{"formula": "BiTl2SbSe4(010)", "sg": "C2/m, no. 12", "case": "thickness t = 6.3 Å", "xc": "PBEsol", "vacuum work function [eV]": 4.27}
{"formula": "AgCuSn", "sg": "I4/mmm", "case": "Zn substituting for Sn, 10% Zn", "xc": "r2SCAN", "lattice parameter a [Å]": 4.134, "cell length c [Å]": 12.72, "average distance from the dopant site to its 9 nearest neighbors [Å]": 2.725, "relative variation of the volume per atom [%]": -1.709}
{"formula": "B3Al2As5(100)", "sg": "C2, no. 5", "case": "thickness t = 4.1 Å", "xc": "r2SCAN", "ionisation energy [eV]": 4.73}
{"formula": "FeNi(110)", "sg": "P4/nmm, no. 129", "case": "thickness t = 7.0 Å", "xc": "LDA", "vacuum work function [eV]": 4.51}
{"formula": "sinoite (Si2N2O)", "case": "(010) slab, thickness t = 11.0 Å", "xc": "HSE06@PBE", "conduction band minimum below the vacuum level [eV]": 2.85}
{"formula": "LiNbO3", "case": "(10-11) film, about 9 Å thick", "xc": "HSE06@PBE", "conduction band minimum below the vacuum level [eV]": 2.99}
{"formula": "ordered AlP0.5As0.5", "sg": "P3m1, no. 156", "xc": "r2SCAN", "calculated VBM–CBM gap [eV]": 2.07}
{"formula": "ordered MoSe1.75Te0.25", "sg": "P3m1, no. 156", "case": "neutral tellurium-on-selenium antisite defect (TeSe) (site 1 of 7), 36-atom supercell, elemental reference states", "xc": "MACE-MPA-0+D3(BJ) (machine-learned potential)", "E_form [eV]": 0.69}
{"formula": "ordered In0.5Ga0.5P0.5Sb0.5", "sg": "R3m, no. 160", "case": "neutral gallium vacancy defect (VGa), 28-atom supercell, elemental reference states", "xc": "PET-OMAD-S (machine-learned potential)", "E_form [eV]": 0.29}
{"formula": "MoSiC2(11-20)", "sg": "P6_3mc, no. 186", "case": "thickness t = 4.7 Å", "xc": "MACE-MPA-0 (machine-learned potential)", "surface energy per unit area [J m⁻²]": 2.12}
{"formula": "ordered Hg0.4Zn0.6S0.8Se0.2", "sg": "Cm, no. 8", "case": "neutral zinc-on-mercury antisite defect (ZnHg) (next to 4 S), 30-atom supercell, elemental reference states", "xc": "PET-OMAD-S (machine-learned potential)", "E_form [eV]": -1.35}
{"formula": "SnSb2Te4", "sg": "R-3m, no. 166", "case": "neutral tellurium-on-tin antisite defect (TeSn), cell size N_atoms = 28", "xc": "r2SCAN+rVV10", "average outward relaxation of the first-neighbor shell around the defect [Å]": 0.055, "largest displacement of a host atom [Å]": 0.106}